formula	system	theory	surface formation energy [J/m2]
WC-type NbN	(11$\bar{2}$0) face, d$_{slab}$ = 7.4 Å	DFT-PBEsol	3.21